Relaxed structures from a DFT study of randomly placed F atoms on N sites in TiN (Fm-3m); 12.0 per 100 lattice sites, or 24% of the N sites

They can include metastable forms, forms that only their symmetry keeps from distorting, and reference structures, such as a clean host or a free molecule. Many lattices were held, and may come from another functional. Learned potentials proposed many of the starting structures, and made any amorphous part.

A periodic cell (25 F, 79 N and 104 Ti atoms), relaxed in PBEsol with the lattice free:
208
Lattice="6.5031 -8.5165 6.4856 -10.7692 -6.383 -0.0628 4.2613 -6.4101 -10.7653" pbc="T T T"
N -4.463 -14.908 -8.696
N -4.307 -10.698 -8.698
Ti -2.356 -10.536 -8.745
N 2.093 -8.575 -8.681
N -2.085 -8.537 -8.73
Ti 2.327 -10.685 -8.605
F 0.053 -10.4 -8.623
Ti 4.268 -8.518 -8.614
N 4.179 -6.365 -8.64
Ti 0.428 -13.022 -8.488
Ti 0.01 -8.314 -8.481
Ti -4.56 -12.8 -8.442
Ti 2.138 -6.546 -8.424
F -2.519 -13.108 -8.295
Ti 0.326 -14.89 -6.684
Ti -2.149 -8.546 -6.686
Ti -2.175 -17.192 -6.607
F -2.173 -14.895 -6.623
N -6.516 -10.582 -6.633
N -2.119 -10.647 -6.557
Ti 2.14 -8.555 -6.645
Ti 4.247 -6.35 -6.621
Ti -4.592 -14.882 -6.521
N 2.251 -14.941 -6.461
N -0.031 -12.82 -6.543
Ti 2.205 -12.792 -6.45
N 4.33 -12.811 -6.471
Ti 6.455 -12.817 -6.451
Ti -4.302 -10.663 -6.501
N 2.128 -10.659 -6.489
Ti 4.256 -10.691 -6.464
N 6.439 -10.649 -6.547
N -0.011 -8.526 -6.542
Ti 0 -6.357 -6.498
N -4.353 -12.799 -6.429
N -4.211 -8.536 -6.438
N 4.199 -8.505 -6.399
N 2.155 -6.415 -6.378
Ti -2.17 -12.623 -6.292
Ti 0.023 -10.673 -6.333
Ti 2.147 -4.368 -6.294
Ti 0.006 -17.156 -4.614
N -2.179 -16.931 -4.58
Ti 6.41 -10.664 -4.582
Ti -6.457 -10.506 -4.614
Ti -0.002 -8.516 -4.577
Ti 0.193 -4.401 -4.594
Ti -0.026 -12.679 -4.543
Ti 8.565 -12.562 -4.476
Ti 2.101 -18.975 -4.371
Ti 4.112 -17.075 -4.383
N -4.417 -14.891 -4.39
Ti 6.257 -14.737 -4.359
Ti -4.147 -12.751 -4.353
Ti 4.296 -12.766 -4.354
N 4.248 -10.681 -4.369
Ti -0.005 -21.248 -4.304
N -0.065 -19.148 -4.326
F 6.522 -17.059 -4.275
N 2.071 -16.964 -4.316
Ti 2.366 -14.909 -4.299
N 4.325 -14.923 -4.345
N -2.085 -12.869 -4.253
N 2.094 -12.851 -4.283
N 6.438 -12.768 -4.342
Ti 2.087 -10.87 -4.345
Ti -2.155 -10.822 -4.344
N -4.334 -10.643 -4.325
N -0.03 -10.622 -4.318
Ti 4.425 -8.7 -4.296
N -6.455 -8.529 -4.309
Ti -4.471 -8.531 -4.287
N -4.296 -6.457 -4.336
Ti -2.111 -6.357 -4.324
N -0.044 -6.424 -4.324
Ti 1.95 -6.257 -4.277
Ti -2.459 -14.952 -4.21
F 8.557 -14.817 -4.227
Ti -8.436 -8.56 -4.196
F -2.099 -8.528 -4.188
F 2.114 -8.456 -4.218
F 4.238 -6.372 -4.241
N 2.241 -4.261 -4.245
F -0.075 -14.942 -4.049
Ti -2.606 -16.975 -2.632
F -0.182 -4.141 -2.576
F -0.569 -17.02 -2.507
Ti 4.071 -10.65 -2.393
F -0.025 -8.472 -2.408
F 0.029 -12.834 -2.272
F -6.513 -10.767 -2.302
N 2.072 -10.625 -2.272
N -6.501 -6.375 -2.26
Ti -4.249 -6.404 -2.267
Ti 0.215 -19.251 -2.21
Ti 4.337 -14.932 -2.163
N 6.538 -14.87 -2.232
Ti -4.492 -14.751 -2.221
Ti 6.32 -12.894 -2.219
F 8.726 -12.854 -2.165
N 4.332 -12.753 -2.192
N -4.398 -12.725 -2.221
Ti -2.323 -12.631 -2.171
Ti -0.009 -10.669 -2.197
Ti -4.12 -10.646 -2.195
N -2.125 -10.564 -2.208
N -8.652 -8.535 -2.201
N -4.346 -8.548 -2.197
N 2.171 -6.484 -2.186
N -2.105 -6.407 -2.191
Ti 2.015 -4.348 -2.153
Ti 2.335 -17.058 -2.148
N 2.25 -14.91 -2.139
F -1.639 -14.692 -2.138
Ti 2.33 -12.76 -2.115
N 4.284 -8.599 -2.125
Ti -6.483 -8.358 -2.131
Ti 0.04 -6.255 -2.112
Ti 4.275 -6.566 -1.953
Ti 0.354 -15.185 -1.929
Ti -2.323 -8.47 -1.93
Ti 2.323 -8.549 -1.89
Ti -2.341 -4.319 -1.937
Ti 0.023 -1.907 -1.895
F 6.2 -10.606 -1.803
F -2.099 -16.898 -0.672
Ti -6.368 -6.38 -0.315
Ti 4.332 -12.956 -0.181
Ti 1.943 -10.705 -0.249
Ti -4.322 -8.602 -0.176
Ti -4.352 -4.551 -0.188
N -4.246 -14.939 -0.087
Ti -4.264 -12.781 -0.091
N -2.097 -12.797 -0.053
N 6.504 -12.712 -0.124
Ti -8.659 -8.759 -0.131
N -6.492 -8.486 -0.069
Ti -1.959 -6.426 -0.052
N -6.514 -4.238 -0.1
N 0.019 -14.95 -0.003
N 4.369 -14.952 -0.011
Ti 2.257 -14.892 0.029
Ti -2.123 -10.658 -0.023
N -0.016 -10.69 -0.008
N -4.316 -10.648 -0.033
N -2.132 -8.529 0.05
N 0.072 -6.456 0.008
Ti 2.148 -6.406 -0.028
N 4.329 -6.374 0.04
N 2.176 -4.339 -0.023
Ti -1.929 -2.371 0.027
Ti 0.299 -17.035 0.054
N 2.23 -12.753 0.06
Ti -6.435 -10.641 0.103
N 2.226 -8.618 0.106
Ti 4.377 -8.394 0.057
F -8.607 -6.325 0.079
N -2.176 -4.339 0.069
N 0.058 -2.148 0.071
Ti -2.156 -14.804 0.168
Ti 0.055 -12.792 0.157
Ti 6.714 -10.63 0.241
Ti 0.071 -8.573 0.211
Ti 0.051 -4.34 0.15
F 4.502 -10.751 0.371
F -5.27 -5.748 1.259
Ti -6.812 -8.675 1.876
F 2.16 -10.756 2.021
Ti 0.036 -14.951 2.107
N -2.124 -14.92 2.128
Ti -4.257 -14.722 2.077
N -4.255 -12.758 2.096
Ti -2.103 -12.763 2.132
F 4.505 -12.648 2.078
Ti -4.214 -10.801 2.098
N -2.147 -10.653 2.128
N -6.433 -10.647 2.086
Ti -1.919 -8.548 2.128
F -4.859 -8.388 2.125
Ti 2.039 -12.994 2.185
N 0.04 -12.789 2.16
Ti -0.17 -10.67 2.167
N 0.141 -8.574 2.188
N 4.378 -8.52 2.151
Ti 2.247 -8.372 2.193
N -1.951 -6.416 2.155
Ti 0.071 -6.431 2.173
N 2.207 -6.397 2.156
Ti 4.321 -6.399 2.153
N 0.054 -4.29 2.176
Ti 2.142 -4.314 2.162
F 6.294 -10.828 2.296
Ti 4.192 -10.513 2.495
Ti -2.19 -14.891 4.071
N -4.288 -10.586 4.161
Ti 4.367 -8.529 4.167
N -4.287 -14.856 4.275
Ti -4.262 -12.784 4.286
N -2.122 -12.8 4.283
Ti 0.038 -12.766 4.29
N 2.164 -12.784 4.279
Ti -2.117 -10.666 4.283
N 0.071 -10.666 4.289
Ti 2.301 -10.631 4.255
Ti 0.063 -8.553 4.262
N 4.341 -6.409 4.274
N 2.223 -8.512 4.362
N 4.419 -10.68 4.486

A periodic cell (25 F, 79 N and 104 Ti atoms), relaxed in PBEsol with the lattice free:
208
Lattice="-10.7574 0.0419 -6.3896 -4.3823 8.6046 8.5956 4.3134 8.567 -8.5925" pbc="T T T"
N -6.426 8.561 -12.87
Ti -4.481 8.394 -12.537
N -0.027 8.571 -10.755
Ti -4.325 6.342 -10.688
Ti -8.54 6.403 -10.67
N -8.525 8.557 -10.656
Ti -6.495 8.579 -10.675
Ti -8.621 10.56 -10.688
N -6.443 10.709 -10.679
N -6.433 6.39 -10.621
Ti -2.084 8.373 -10.561
Ti -4.412 10.739 -10.432
Ti -2.115 6.432 -8.707
Ti 0.044 8.608 -8.669
F -6.308 4.157 -8.568
Ti -8.727 4.291 -8.598
N -8.54 6.407 -8.556
Ti -6.426 6.627 -8.581
N -2.16 8.603 -8.6
N 2.149 8.557 -8.579
N -8.564 10.793 -8.56
N -6.565 12.898 -8.595
N -4.273 6.465 -8.549
Ti -8.467 8.58 -8.49
N -6.428 8.618 -8.549
Ti -4.322 8.555 -8.454
Ti -6.516 10.738 -8.523
N -4.29 10.76 -8.491
Ti -8.638 12.962 -8.357
Ti -2.087 10.657 -8.205
Ti -8.548 2.35 -6.621
Ti -2.319 8.767 -6.632
Ti -2.368 4.039 -6.471
N -8.553 4.305 -6.463
N -4.337 4.269 -6.488
F -2.188 6.137 -6.514
Ti -8.573 6.415 -6.462
N -6.468 6.411 -6.49
Ti 2.259 8.533 -6.461
N -8.636 8.592 -6.451
N -6.475 2.105 -6.4
N -10.696 2.166 -6.393
Ti -4.475 6.433 -6.435
N 2.196 6.401 -6.448
Ti 0.196 6.711 -6.382
Ti -6.44 8.629 -6.423
N -4.318 8.602 -6.378
Ti 0.131 10.598 -6.42
Ti -8.688 10.736 -6.381
N -6.54 10.741 -6.399
N 2.149 10.682 -6.421
Ti -4.445 10.753 -6.406
N -8.692 12.879 -6.376
Ti -6.492 12.855 -6.394
Ti -8.526 14.875 -6.389
F -10.747 15.184 -6.363
Ti -6.425 4.252 -6.29
N -4.463 12.917 -6.346
N -6.519 15.05 -6.309
Ti -2.529 13.008 -6.162
F -1.308 7.799 -5.304
F -8.758 2.189 -4.548
Ti -10.55 6.245 -4.522
Ti -6.448 6.446 -4.479
Ti -8.475 8.546 -4.502
Ti -2.197 10.907 -4.49
Ti -6.276 2.33 -4.411
N -2.097 4.25 -4.356
N 0.176 6.237 -4.361
N -10.693 4.235 -4.281
N -6.44 4.33 -4.337
Ti -4.256 4.305 -4.278
Ti -8.611 4.448 -4.279
N -4.259 6.456 -4.292
Ti 0.292 8.519 -4.253
Ti -4.561 8.596 -4.252
N -8.744 10.675 -4.282
Ti -6.591 10.748 -4.271
N -0.033 10.699 -4.302
N -10.835 12.944 -4.311
Ti -8.731 12.89 -4.289
N -8.757 15.024 -4.274
Ti -10.926 2.138 -4.208
N -4.276 2.181 -4.245
N -8.559 6.496 -4.243
N -6.544 8.566 -4.243
N -4.409 10.717 -4.241
Ti -10.846 10.901 -4.246
Ti -4.431 12.672 -4.192
N -6.56 12.849 -4.246
N -2.323 12.93 -4.171
Ti -6.762 14.82 -4.221
F -4.469 15.097 -4.22
Ti 0.056 4.232 -4.131
Ti -2.174 6.189 -4.142
F -10.699 8.344 -4.095
Ti -0.288 12.853 -4.108
Ti -10.837 15.056 -4.026
F -2.544 9.025 -3.87
F -7.453 1.141 -3.119
F -1.199 7.483 -2.965
Ti -6.434 4.357 -2.369
F -12.618 4.556 -2.262
Ti -8.717 10.942 -2.32
Ti -10.861 12.857 -2.26
Ti -4.083 2.116 -2.156
N -2.092 2.111 -2.153
Ti 0.014 2.094 -2.171
Ti -10.531 4.124 -2.15
Ti -2.084 4.201 -2.161
N -4.299 4.258 -2.151
F -10.859 6.539 -2.228
F -2.434 10.925 -2.164
Ti 0.258 10.916 -2.247
N -6.49 14.993 -2.162
Ti -0.057 15.037 -2.245
N -8.499 4.148 -2.119
N 0.026 4.246 -2.144
Ti -8.722 6.153 -2.112
Ti 0.173 6.301 -2.13
Ti -4.227 6.387 -2.117
F -8.798 8.425 -2.121
N -4.495 8.558 -2.086
Ti -6.444 8.805 -2.085
Ti -4.596 10.726 -2.112
N -10.808 10.786 -2.057
N -6.662 10.778 -2.084
N -8.718 12.889 -2.088
Ti -6.55 12.867 -2.08
N -4.383 12.883 -2.142
N -0.095 12.9 -2.103
Ti -2.253 13.108 -2.082
N -2.218 15.074 -2.09
F -6.614 6.489 -2.036
Ti -11.008 8.81 -1.979
F -0.765 9.291 -1.945
Ti -4.369 15.054 -1.931
Ti -2.553 8.438 -1.848
F -6.243 2.42 -1.739
F -6.625 4.538 -0.279
Ti -4.066 4.247 -0.204
Ti -4.4 12.883 -0.156
Ti 0.018 4.235 -0.076
N -2.087 4.286 -0.066
Ti -2.229 6.444 -0.054
N -0.006 6.42 -0.08
Ti -12.981 8.59 -0.106
Ti -0.094 8.626 -0.105
Ti -0.197 0.196 -0.003
N -4.258 2.111 -0.043
Ti -2.156 2.148 0.015
N -8.688 6.412 -0.039
N -10.823 8.553 -0.018
N -6.615 8.62 -0.009
Ti -6.334 10.73 0.046
N -0.104 10.702 -0.015
N -13.019 10.755 -0.008
F -8.79 10.773 -0.05
N -4.356 10.75 0.045
Ti -0.13 12.662 -0.026
N -2.259 12.888 0.03
Ti -8.482 13.094 0.016
Ti -8.85 4.321 0.055
N -4.42 6.312 0.098
N -13.011 6.497 0.117
Ti -4.436 8.507 0.059
N -2.262 8.557 0.145
Ti -11.017 10.57 0.083
N -6.489 12.874 0.067
N -4.436 15.029 0.144
Ti -2.453 15.015 0.06
Ti -10.891 6.451 0.234
Ti -8.71 8.415 0.184
Ti -2.269 10.736 0.204
Ti -6.531 6.609 0.251
F -5.334 3.675 1.384
Ti -1.926 4.124 1.927
Ti -8.726 6.461 2.023
Ti -10.651 8.612 2.004
N -6.558 10.693 2.147
Ti -2.075 12.885 2.14
Ti -4.606 6.609 2.202
N -8.671 8.587 2.249
Ti -6.591 8.633 2.173
N -4.433 8.587 2.208
Ti -2.402 8.752 2.182
Ti -4.4 10.573 2.177
N -2.263 10.769 2.192
F -4.449 12.923 2.163
F -1.882 6.431 2.3
N -6.61 6.47 2.264
Ti -8.723 10.713 2.327
F -13.016 8.615 2.424
F -3.714 4.721 2.605
F -10.622 8.35 4.184
Ti -6.389 6.469 4.348
N -4.409 6.463 4.315
N -6.52 8.61 4.349
N -2.255 8.554 4.259
N -4.384 10.748 4.281
Ti -2.228 10.747 4.281
Ti -6.513 10.768 4.288
N -2.218 12.857 4.273
Ti -4.412 8.634 4.37
Ti -8.493 8.788 4.351
Ti -2.449 6.542 4.478
Ti -6.531 8.55 6.493
N -4.369 8.579 6.536

A periodic cell (25 F, 79 N and 104 Ti atoms), relaxed in PBEsol with the lattice free:
208
Lattice="-0.0406 -8.6247 8.5763 -4.2798 8.5946 8.5664 -12.8648 -2.1882 -2.1149" pbc="T T T"
N -12.815 -2.185 0.033
Ti -10.775 -2.173 0.003
Ti -8.668 -0.235 -0.044
N -10.792 -0.069 -0.009
N -2.133 -0.015 0.044
N -8.537 -2.243 0.051
Ti -12.925 -0.051 0.244
Ti -6.818 0.169 1.844
F -4.029 -0.009 1.966
N -8.538 -4.253 2.149
F -6.393 -2.268 2.068
N -8.715 -0.01 2.077
Ti -1.906 0.004 2.125
N -2.169 2.04 2.126
Ti -12.695 2.093 2.141
N -12.832 -4.367 2.186
Ti -10.715 -4.148 2.158
Ti -4.082 -2.287 2.203
Ti -12.856 -2.226 2.218
N -10.757 -2.159 2.167
Ti -8.755 -2.182 2.161
N -2.092 -2.135 2.18
Ti -10.726 -0.064 2.161
N -12.898 -0.05 2.208
Ti -8.641 2.153 2.348
F -5.691 -0.263 3.359
Ti -6.397 1.665 4.05
N -8.626 -6.466 4.187
N -10.738 -4.342 4.236
N -4.302 2.096 4.228
Ti -12.827 -4.387 4.288
Ti -8.727 -4.356 4.258
Ti -0.172 -4.273 4.312
Ti -4.144 -4.248 4.341
N -2.147 -4.232 4.287
F -6.411 -3.837 4.287
N -12.834 -2.197 4.279
N -8.524 -2.158 4.262
Ti -10.686 -2.148 4.315
N -4.3 -2.141 4.267
Ti -2.118 -2.104 4.325
N -10.764 -0.051 4.296
N -15 -0.014 4.328
Ti -12.907 0.007 4.282
Ti -8.701 -0.04 4.329
N -2.119 -0.044 4.3
Ti -2.154 1.926 4.256
Ti -15.068 2.117 4.267
N -12.906 2.058 4.31
Ti -10.737 2.053 4.293
N -8.568 2.089 4.302
Ti -12.929 3.998 4.322
N -10.72 4.2 4.297
Ti -8.58 4.25 4.313
Ti -4.595 4.295 4.308
N -12.904 -6.502 4.358
N -14.997 4.292 4.376
Ti -10.804 -6.491 4.496
Ti -6.463 -1.77 4.499
Ti -4.152 -0.023 4.599
F -6.483 3.425 4.916
Ti -8.584 -6.408 6.213
Ti -12.81 -2.223 6.238
Ti -8.735 2.118 6.242
Ti -4.093 2.152 6.209
Ti -10.702 -4.298 6.254
Ti -2.138 -4.325 6.319
Ti -4.281 -2.164 6.281
Ti -10.733 4.298 6.255
Ti -10.596 -8.677 6.443
N -8.631 -8.626 6.425
N -6.472 -6.447 6.4
Ti -4.327 -6.219 6.405
N -8.586 -4.313 6.426
Ti -8.579 -2.19 6.375
Ti -10.719 -0.069 6.441
N -12.832 -0.031 6.411
N -8.564 0.012 6.447
F -15.132 1.952 6.43
N -12.842 4.277 6.442
Ti -14.947 4.459 6.426
Ti -4.294 6.404 6.393
F -12.989 -8.629 6.457
Ti -6.671 -8.563 6.528
N -10.713 -6.468 6.531
N -2.189 -6.475 6.503
Ti -12.709 -6.284 6.464
N -12.779 -4.283 6.526
N -4.289 -4.221 6.487
N -14.938 -2.189 6.519
N -10.723 -2.199 6.483
N -6.411 -2.175 6.498
N -2.116 -2.149 6.469
Ti -14.817 -0.238 6.482
Ti -2.122 0.009 6.49
N -10.694 2.146 6.476
Ti -12.662 2.162 6.469
N -8.558 4.18 6.513
N -4.336 4.235 6.456
Ti -8.595 6.225 6.452
Ti -6.459 -4.283 6.598
Ti -6.402 -0.134 6.587
N -4.267 0.024 6.582
Ti -6.426 4.53 6.592
Ti -12.82 6.35 6.606
F -6.512 2.078 6.818
Ti -1.909 -1.928 8.43
Ti -8.598 -0.205 8.42
Ti -12.888 0.203 8.394
F -4.192 2.315 8.378
Ti -10.673 6.631 8.356
Ti -4.39 -8.681 8.501
N -6.571 -8.551 8.489
Ti -6.309 -6.491 8.52
F -8.753 -6.389 8.542
Ti -10.994 -6.732 8.56
Ti -2.407 -6.673 8.593
N -12.989 -6.617 8.554
N -4.354 -6.542 8.566
Ti -4.472 -4.467 8.6
F -10.748 -4.407 8.609
N -6.471 -4.312 8.594
Ti -8.462 -4.192 8.552
F -2.235 -4.111 8.607
N -8.576 -2.206 8.578
Ti -6.614 -2.113 8.638
Ti -15.146 -2.026 8.625
Ti -10.548 -2.009 8.604
F -12.768 -1.911 8.586
N -14.999 -0.022 8.62
N -10.73 -0.031 8.571
Ti -4.293 0.104 8.641
Ti -10.871 1.937 8.61
Ti -14.994 2.069 8.599
F -8.522 2.116 8.641
N -12.89 2.194 8.619
Ti -17.109 4.203 8.64
N -15.04 4.23 8.583
Ti -13.075 4.262 8.587
N -6.413 4.29 8.622
Ti -8.372 4.487 8.603
Ti -4.468 4.519 8.588
N -8.604 6.475 8.632
Ti -6.47 6.506 8.597
N -4.276 6.454 8.587
Ti -4.267 8.402 8.595
Ti -13.056 -4.573 8.668
F -4.143 -2.163 8.662
N -6.462 -0.001 8.656
F -10.561 4.226 8.675
Ti -6.273 2.075 8.884
F -2.326 -2.434 10.457
N -6.524 -6.494 10.633
Ti -6.499 -4.35 10.612
Ti -12.909 -2.532 10.584
Ti -10.581 -0.113 10.643
Ti -6.21 -0.017 10.628
F -8.447 0.349 10.601
N -10.756 -6.527 10.68
Ti -2.175 -4.58 10.696
N -8.641 -4.414 10.686
N -4.323 -4.287 10.734
N -10.813 -2.275 10.681
F -14.979 2.018 10.749
N -10.633 2.048 10.689
Ti -12.634 2.356 10.725
N -4.248 4.248 10.708
Ti -6.377 4.288 10.744
Ti -4.358 -6.304 10.758
N -12.924 -4.497 10.773
Ti -8.635 -2.405 10.774
N -14.968 -2.209 10.781
N -6.553 -2.127 10.771
Ti -15.177 -0.225 10.753
F -12.84 -0.216 10.754
N -4.236 -0.119 10.755
N -8.582 4.356 10.751
Ti -10.781 -4.394 10.915
N -6.479 2.099 10.862
Ti -4.306 2.145 10.93
Ti -10.704 4.097 10.853
Ti -15.025 -4.198 10.97
Ti -4.556 -2.259 10.979
Ti -8.6 2.395 10.997
F -11.156 -0.421 12.657
Ti -8.893 -0.088 12.687
F -2.393 -4.25 12.802
Ti -10.578 -2.407 12.838
F -12.954 -2.112 12.78
Ti -10.644 2.058 12.838
Ti -15.259 -2.175 12.941
N -8.613 -2.196 12.901
Ti -6.538 -2.232 12.881
N -4.328 -2.21 12.917
Ti -4.144 -0.073 12.864
N -15.107 -0.03 12.871
F -6.785 0.043 12.856
N -8.574 2.107 12.944
N -4.354 2.124 12.89
Ti -6.475 2.308 12.924
Ti -13.129 0.161 12.977
Ti -4.344 2.175 14.839
N -10.75 -2.136 14.9
F -8.615 -0.066 14.875
N -15.024 -2.174 15.006
N -6.511 -2.063 15.017
N -4.347 0.006 15.046
Ti -6.279 -0.002 15.185
